Calculated properties

TiHf₂TaO₈ [C222, orthorhombic] | MACE-MPA-0 (machine-learned potential) (remark: not the ground state) | bulk modulus 156 GPa
YSc₂AlC [P4/mmm, tetragonal] | MACE-MPA-0 (machine-learned potential) | bulk modulus 91 GPa
RbPbIBr₂ [Cmc2₁, orthorhombic] | PET-OMat-S (machine-learned potential) | bulk modulus 14 GPa
Cd₂IrO₄ [P2/m, monoclinic], at the lattice parameters of Mn₂IrO₄ | DFT-r2SCAN | bulk modulus 221 GPa
B₃Al₅As₃Sb₅ [R3m, rhombohedral] | DFT-r2SCAN | bulk modulus 71 GPa
Bi4P2Se3 [P-3m1] | MACE-MPA-0+D3(BJ) (machine-learned potential) | bulk modulus 45 GPa
AlY [Pm-3m] | optB88-vdW | bulk modulus 64 GPa
Y₄SnAsS₂ [P2/m, monoclinic] | DFT-PBEsol | bulk modulus 80 GPa
AgAuPbO₂ [C2/c, monoclinic] | MACE-MPA-0 (machine-learned potential) | bulk modulus 40 GPa
Ag2CuS2 [P21/c] | DFT-PBEsol | bulk modulus 73 GPa
Ti₂Mn₂Co₂AlGe [P-4m2, tetragonal] | PET-OMat-S (machine-learned potential) | bulk modulus 188 GPa
diyttrium triselenide [R-3, rhombohedral] | SevenNet-l3i5 (machine-learned potential) | bulk modulus 41 GPa
ordered AlAs₀.₈P₀.₂ [I-4, tetragonal] | DFT-r2SCAN | bulk modulus 79 GPa
Fe₃CoPt₄ [P4/mmm, tetragonal] | SevenNet-l3i5 (machine-learned potential) | bulk modulus 236 GPa
ZrGa₃ [I4/mmm, tetragonal] | DFT-PBEsol | bulk modulus 111 GPa
TaMnNi₂ [P4/mmm, tetragonal] | PET-OMat-S (machine-learned potential) | bulk modulus 161 GPa